formula & space group & system & functional & remark & result \\
\hline
Ca2GeS4 & P21 & As-for-S substitution (As_S) (site 3 of 4), substituted fraction x = 1/16 & evGW@r²SCAN & - & calculated largest energy gap near the Fermi level 2.275 eV; calculated energy of the lowest unoccupied state relative to the highest occupied state 2.275 eV \\
Mg2HfPd9 & P4/mmm & neutral vacant Pd site (Va_Pd) (site 2 of 4), 48-atom supercell & HSE06 & - & average DOS within approximately ±0.4 eV of the Fermi level 0.515 states/eV per atom \\
RbKCa2Sb2 & P4mm & - & r²SCAN0 & - & calculated largest energy gap near the Fermi level 3.027 eV; calculated energy of the lowest unoccupied state relative to the highest occupied state 3.027 eV \\
Mn2CoSn & F-43m & (110) surface, 8.4 Å film & GGA-PBEsol & doubtful: the cells may be in different spin or electronic states, so their differences needn't come from the stated change & magnetic moment 2.00 μ_B/atom \\
MgPd2As & Cmcm & (001) surface, 10.8 Å film & r²SCAN & - & γ_surf 1.36 J m-2 \\
Nb3IrPt2 & P4/mmm & (110) surface, 4.0 Å film & HSE06 & doubtful: it includes the strain energy of another functional's geometry & γ_surf 2.67 J m-2 \\
Cu2CdSiS2Te2 & C2 & As-for-Te substitution (As_Te), substituted fraction x = 1/8 & GGA-PBEsol & - & calculated largest energy gap near the Fermi level 0.644 eV; calculated energy of the lowest unoccupied state relative to the highest occupied state 0.000 eV \\
BeSiAs2 & Pmn21 & - & GGA-PBEsol & - & electron effective mass m* 0.32 m_e \\
KNa2VO4 & I-42m & Ba-for-Na substitution (Ba_Na), substituted fraction x = 1/8 & r²SCAN+D3(BJ)-ATM & - & total magnetic moment per cell 1 μB; highest spin moment of any atom 0.202 μB \\
Ba4ZnO & Cmcm & - & r²SCAN & - & calculated energy gap 0.00 eV \\
LaYAgZn & F-43m & - & r²SCAN & - & volume per atom 25.4 A^3/atom \\
Al7SiP6As2 & Imm2 & dopant pair: middle & PET-OMat-S (machine-learned potential) & - & pairwise interaction energy ΔE_int (positive = repulsive) 0.637 eV \\